First-principles data

Task: estimate the r2SCAN + spin-orbit coupling result for LiZrPdGa (F-43m).
Answer: band gap E_g including spin-orbit coupling (r2SCAN) 0.94 eV

Q: What does r2SCAN + spin-orbit coupling give for C6H6I2N2O (P-1)?
A: The band gap E_g including spin-orbit coupling (r2SCAN) is 2.05 eV.